Calculated properties

MgIn2F8 (space group C2/m, monoclinic)
functional: r2SCAN
V_zz(Mg): -1.91 ×10²¹ V/m²
η_Q(Mg): 0.56
magnitude of the Mg quadrupole coupling constant: 9.19 MHz
highest zero-field quadrupole resonance frequency of the Mg nuclei: 2.61 MHz
V_zz(In): -9.80 ×10²¹ V/m²
η_Q(In): 0.46